Calculated properties

Formula, Space group, Case, Theory, Calculated bandgap [eV], expt.
tetragonal MgSc2Ir, P4/mmm, "(110)-oriented surface, 8.8 Å film", HSE03, 0.00, -
tetragonal Mg2Zn3Te5, I-4m2, "(100)-oriented surface, 6.6 Å film", DFT (r2SCAN), 1.92, -
orthorhombic RbNa2As, Pmmn, -, DFT-PBEsol, 0.00, -
orthorhombic Cs2RbMnO4, Imm2, -, hybrid DFT (HSE06), 3.63, -
tetragonal RhPtNiAl3, P4mm, "(110)-oriented surface, 6.2 Å film", DFT-PBEsol, 0.00, -
monoclinic CoGe2, C2/m, "(100)-oriented surface, 10.8 Å film", HISS, 0.00, "bulk CoGe2 (phase not stated): band gap 0 eV (metallic, no gap)"
Ti3MoC4, R-3m, "(11-20) surface, 6.1 Å film", HSEsol, 0.00, -
cubic Co2ZnSi, Fm-3m, -, hybrid DFT (HSE06), 0.00, -
Cd3S2Te, Imm2, "(010) surface, 19.3 Å film", MGGAC, 1.77, -
hexagonal NbPtCu, P-6m2, -, hybrid DFT (HSE06), 0.00, -
orthorhombic NbW4Mo, Cmm2, "(100)-oriented surface, 9.5 Å film", hybrid DFT (HSE06), 0.00, -
LaCrAs2, R-3m, "(11-20) surface, 8.0 Å film", HSEsol, 0.00, -
tetragonal Ti2Mo2N3, I4/mmm, -, vdW-DF3-opt1, 0.00, -
PdAu8Zn6, R-3, -, hybrid DFT (HSE06), 0.00, -
monoclinic BaSrLi2Bi2Te6, Pm, -, HSE03, 1.60, -
tetragonal SnSi3O8, P-4m2, -, revPBE0, 6.34, -